Computed values

When MnSnS4 [P2/m] is calculated with r2SCAN+rVV10, the elastic constant C11 is 144 GPa, the elastic constant C12 is 31.2 GPa, the elastic constant C13 is 10.9 GPa, the elastic constant C22 is 141 GPa, the elastic constant C23 is 10.6 GPa and the elastic constant C33 is 31.4 GPa.

We ran r2SCAN on Rb2CdNpO6 [Fm-3m] and found that its average QTAIM atomic volume of Rb is 22.1 Å3, its average QTAIM atomic volume of Cd is 14.2 Å3, its average QTAIM atomic volume of Np is 12.7 Å3 and its average QTAIM atomic volume of O is 14.2 Å3.

We ran HSE06 on Na2AsTe2 [P212121] and found that its theoretical direct band gap is 1.76 eV, its theoretical band gap including spin-orbit coupling is 1.62 eV and its theoretical direct band gap with SOC is 1.62 eV.

We ran r2SCAN on Cs2Li2PuO4 [C2/m] and found that its theoretical VBM–CBM gap is 1.51 eV.

We ran r2SCAN+rVV10 on MnAs2Se4 [C2/m] and found that its energy separation to the next valence band of the same spin is 0.01 eV.

When Cs3SrMn2Br9 [P-3m1] is calculated with r2SCAN+U+rVV10, the critical temperature for antiferromagnetic order is 22 K, the mean-field ordering temperature is 47 K, the Curie–Weiss temperature is -55 K, the energy span of the magnon dispersion is 4.7 meV, the maximum magnon velocity v_max is 2.3 km/s and the minimum magnon velocity v_min is 1.2 km/s.

We ran r2SCAN+rVV10 shifted to the HSE06 gap on C12H10Br4 [P-1] and found that its long-wavelength refractive index is 1.84, its optical dielectric constant is 3.38, its RI at 589 nm is 1.88, its long-wavelength birefringence is 0.216, its birefringence Δn at 589 nm is 0.243 and its Vd is 28.

We ran r2SCAN + spin-orbit coupling on Fr2PoBr4Cl2 [I4/mmm] and found that its spin splitting ΔEVB is 0.00 meV, its α (VB spin splitting) is 0.00 eV Å, its conduction-electron spin splitting is 0.00 meV and its conduction-band spin-splitting constant α is 0.00 eV Å.

We ran r2SCAN on La2Ti3O9 [C2/m] and found that its shear modulus is 96.7 GPa, its Young's modulus (Y) is 250 GPa, its Poisson's ratio (μ) is 0.29, its density ρ is 5.37 g cm⁻³, its bulk modulus B is 201 GPa and its A^U is 0.07.

We ran r2SCAN on CaLaFeO4 [C2221] and found that its critical temperature for antiferromagnetic order is 375 K, its mean-field ordering temperature is 803 K, its Curie–Weiss temperature is -746 K, its energy span of the magnon dispersion is 92 meV, its maximum magnon velocity v_max is 38 km/s and its minimum magnon velocity v_min is 3.2 km/s. As measured, CaLaFeO4 (phase not stated) has a Néel temperature of 373 K.

We ran HSE06 on C10H14N3NaO5S [P-1] and found that its theoretical direct band gap is 3.51 eV and its theoretical band gap including spin-orbit coupling is 3.48 eV.

We ran r2SCAN+U on Na2GaCrO4 [P2/m] and found that its average QTAIM atomic volume of Na is 7.5 Å3, its average QTAIM atomic volume of Ga is 7.2 Å3, its average QTAIM atomic volume of Cr is 7.8 Å3 and its average QTAIM atomic volume of O is 12.9 Å3.

We ran r2SCAN+rVV10 on Sr2La4Bi3O2 [I4/mmm] and found that its Fermi-level density of states g(EF) in the presence of SOC is 0.30 per eV per atom.

We ran r2SCAN on Sr2YMnS5 [Cmc21] and found that its average QTAIM atomic volume of Sr is 18.7 Å3, its average QTAIM atomic volume of Y is 14.5 Å3, its average QTAIM atomic volume of Mn is 11.8 Å3 and its average QTAIM atomic volume of S is 30.3 Å3.

When Li4Ni3Cr3Te2O16 [Cm] is calculated with r2SCAN+U, the average QTAIM atomic volume of Li is 3.0 Å3, the average QTAIM atomic volume of Ni is 8.5 Å3, the average QTAIM atomic volume of Cr is 7.6 Å3, the average QTAIM atomic volume of Te is 8.9 Å3 and the average QTAIM atomic volume of O is 12.8 Å3.

When Ba5Bi2O2 [C2/m] is calculated with r2SCAN+rVV10, the electron effective mass at 23° from [101] is 0.51 m_e, the electron effective mass at 8° from [10−1] is 1.0 m_e and the me* along b is 4.5 m_e.